DFT results

At the PBEsol level, ordered MnAlSi0.75Ge0.25 in I4mm shows an energy of formation of -0.33 eV per atom.
At the SG4 level, ordered Bi2Mo0.5W0.5O6 in Cm (remark: doubtful: it includes the strain energy of another functional's geometry) shows an energy of mixing from Bi2WO6 and Bi2MoO6 in the C2/m structure of -0.323 meV/atom.
At the r²SCAN+D3(BJ) level, Hf2ZrTaS8 in Cm shows a density of states within about 0.4 eV of the Fermi level of 0.277 states/eV per atom.
According to PBEsol, ordered Na0.5Li0.5RuO3 in C2 has an energy of formation of -1.29 eV per atom.
At the PBEsol level, Ti6CuGa2 (10-10) in P-62m (12.6 Å thick) shows a work function of 4.19 eV.
At the r2SCAN level, YFe2BSi (100) in I4mm (3.7 Å thick) shows a density of states within about 0.2 eV of the Fermi level of 0.564 states/eV per atom and a largest spin moment on one atom of 2.531 μB.
According to r2SCAN, substitutional F on the O site in La3YO6 in P-6m2 (1 in every 18 substituted) has a lattice constant a of 6.253 Å, a lattice constant c of 6.450 Å, a mean distance from the doped site to its 4 nearest neighbours of 2.517 Å and a change in volume per atom of 0.041 %.
At the PET-OMAD-S (machine-learned potential) level, a sheet of Zr2Se3Te in Cc (1 layer) (remark: doubtful: it includes the strain energy of another functional's geometry) shows an energy of formation of -1.20 eV per atom.
According to r²SCAN+SOC, Cu2SiSe4 (101) in I-42m (4.7 Å thick) has a density of states within about 0.2 eV of the Fermi level of 1.019 states/eV per atom.
According to LAK, a 2D form of ordered SnS0.5Se1.5 in Cm (1 ML) (remark: doubtful) has an electron affinity of 4.95 eV.
At the r²SCAN+rVV10 level, TiZn6 (0001) in R-3m (6.9 Å thick) shows a surface energy of 1.38 J/m².
According to r2SCAN, Sr2Rh3Sb4 in Fmmm has an energy of formation of -0.69 eV per atom.
According to MEAM (force field), MnFe3 (100) in I4/mmm (6.9 Å thick) has a surface energy of 2.13 J/m².
According to vdW-DF3-opt1, MgSbSe2I (100) in C2/m (19.8 Å thick) has an ionization potential of 5.59 eV.
According to SCAN+rVV10, the (100) surface of TaWAu in P4/nmm (6.6 Å film) (remark: doubtful: it includes the strain energy of another functional's geometry) has a surface energy of 2.91 J/m².
According to evGW0@r²SCAN, MgZnSeTe in R3m has a calculated widest gap near the Fermi level of 1.826 eV and a calculated gap between filled and empty levels of 1.826 eV.
At the PBEsol level, a (110)-oriented film of ordered CoGa0.5Al0.5 (~8 Å thick, outermost Al replaced by In) shows a work function of 4.65 eV.
According to LDA, MoCrC2 in P-3m1 has a density of states within about 0.4 eV of the Fermi level of 0.502 states/eV per atom.
At the r²SCAN+D3(BJ) level, TaPt2SSe5 in P3m1 shows a lattice constant a of 3.614 Å and a lattice constant c of 17.07 Å.
According to r2SCAN, K2NaNbSe4 (100) in I-42m (8.0 Å thick) (remark: doubtful: the cells may differ in a second way, such as a distortion that only some of them made, so their differences needn't come from the stated change) has a surface energy of 0.20 J/m².
At the r²SCAN+SOC level, the (110) surface of Ta3Ru in Fm-3m (9.0 Å film) shows a density of states within about 0.2 eV of the Fermi level of 0.888 states/eV per atom.
At the LAK level, substitutional Br on the F site (6-fold site) in Rb2PdF5 in P4/mmm (1 in every 20 substituted) shows a density of states within about 0.4 eV of the Fermi level of 0.056 states/eV per atom.
According to MS1, substitutional Se on the O site (site 3 of 4) in Fe2Bi5O12 in P-1 (1 in every 24 substituted) (remark: not the ground state; doubtful: the cells may differ in a second way, such as a distortion that only some of them made, so their differences needn't come from the stated change) has a density of states within about 0.4 eV of the Fermi level of 0.146 states/eV per atom, a spin polarisation near the Fermi level of -22.77 % and a largest spin moment on one atom of 3.210 μB.
At the AM05 level, substitutional Zr on the Nb site (8-fold site) in Nb5W4 in I4/mmm (1 in every 15 substituted) (remark: doubtful: it includes the strain energy of another functional's geometry) shows a substitution energy of 0.48 eV.